DFT results

AuZn (100) [Pm3̄m] on a Sb₂Te₂Se (0001) [R3̄m] substrate was studied in r2SCAN+rVV10 (remark: this method failed a lab check: work of separation), where its work of separation equals 0.640 J m-2. P42/mnm RuO2(100) on Fm-3m Cu(110) was studied in r2SCAN+rVV10, where its work of separation equals 1.89 J m-2, its minimum interfacial distance equals 1.92 Å and its V_CPD equals 1.24 eV. Within r2SCAN+rVV10, NiAl (110) on a baddeleyite-type ZrO₂ (001) substrate (remark: this method failed a lab check: a work of adhesion's change between two substrates) is found to have a work of separation of 1.26 J m-2, a work of adhesion (capped at twice the metal surface energy) of 1.26 J m-2 and an angle of contact of 112 degrees. Within r2SCAN+rVV10, Cmcm TiSi2(010) on Im-3m W(110), fit 2 is found to have a work of separation of 5.21 J m-2, a minimum interfacial distance of 2.46 Å and a V_CPD of -0.712 eV. Within r2SCAN+rVV10 with HSE06 band edges, Cu₂HgSiSe₄ (110) [Pmn2₁] on a CaCrO₄ (110) [I4₁/amd] substrate is found to have a VBM of Cu₂HgSiSe₄ relative to CaCrO₄ of 2.65 eV and a CBM of Cu₂HgSiSe₄ relative to CaCrO₄ of 0.129 eV. Within r2SCAN+rVV10, Co (0001) on a Mg-ended KMgF₃ (001) substrate (remark: this method failed a lab check: a work of adhesion's change between two substrates) is found to have a work of separation of 0.530 J m-2, a work of adhesion (capped at twice the metal surface energy) of 0.525 J m-2 and an angle of contact of 143 degrees. Within r2SCAN+rVV10, NbTe₂ (201̄) [C2/m] on an AuZn (110) [Pm3̄m] substrate is found to have a work of separation of 0.861 J m-2, a minimum interfacial distance of 2.74 Å and a V_CPD of 0.189 eV. Ba₃In₂O₆ (001) [I4/mmm] on a MoTe₂ (0001) [P6₃/mmc] substrate was studied in r2SCAN+rVV10 with HSE06 band edges, where its VBM of Ba₃In₂O₆ relative to MoTe₂ equals -0.469 eV and its CBM of Ba₃In₂O₆ relative to MoTe₂ equals 0.439 eV. CsCuO (110) [Cmcm] on an YNiSb (110) [F4̄3m] substrate was studied in r2SCAN+rVV10, where its work of separation equals 0.578 J m-2, its minimum interfacial distance equals 2.17 Å and its interface dipole potential step ΔV equals -2.90 eV. Within r2SCAN+rVV10, Al (100) [Fm3̄m] on a Ba₃In₂O₆ (001) [I4/mmm] substrate is found to have a minimum interfacial distance of 1.76 Å and an interface dipole potential step ΔV of 2.00 eV. F-43m AlAs(110) on R-3m CuGaO2(01-12) was studied in r2SCAN+rVV10 with HSE06 band edges, where its VBM of AlAs relative to CuGaO₂ equals 0.457 eV and its CBM of AlAs relative to CuGaO₂ equals -0.00338 eV. Within r2SCAN+rVV10 with HSE06 band edges, P-4m2 InGaAs2(112) [zincblende (110)] on I4mm BaSrTi2O6(100) [perovskite (110)] is found to have a VBM of InGaAs₂ relative to BaSrTi₂O₆ of 3.12 eV and a CBM of InGaAs₂ relative to BaSrTi₂O₆ of 0.370 eV.